[r²SCAN on HSE06 geometries] AlN (aluminum nitride), defect pair of a Mg-on-Al substitution and a Zn-on-Al substitution (Mg_Al–Zn_Al), charge -1, spin 1/2, about Cs symmetry, nucleus: N with 3 Al at 1.85 to 1.88 Å and 1 Zn at 1.99 Å, 3.2 Å from the atom with the most spin, mean of 2 alike: quadrupole coupling eQVzz/h of ¹⁴N = 1.04 MHz, net spin on the atom (in its Voronoi cell) = 0.074 electrons
[r²SCAN on HSE06 geometries] GaN (gallium nitride), defect pair of a Mn-on-Ga substitution and interstitial N (Mn_Ga–N_i), charge 0, spin 5/2, about C1 symmetry, nucleus: N with 1 N at 1.30 Å, 1 Ga at 1.85 Å and 1 Mn at 1.89 Å, part of the defect, 1.89 Å from the atom with the most spin (remark: a state with opposed spins is lower; not HSE06's ground state): quadrupole coupling eQVzz/h of ¹⁴N = -1.71 MHz, net spin on the atom (in its Voronoi cell) = 0.530 electrons
[r²SCAN on HSE06 geometries] h-boron nitride, defect pair of a C-on-B substitution and antisite N on the B sublattice (C_B–N_B), at the measured lattice, charge 0, spin 1/2, about C1 symmetry, nucleus: N with 1 N at 1.40 Å and 2 B at 1.43 to 1.47 Å, 1.4 Å from the atom with the most spin: quadrupole coupling eQVzz/h of ¹⁴N = 3.79 MHz, net spin on the atom (in its Voronoi cell) = 0.042 electrons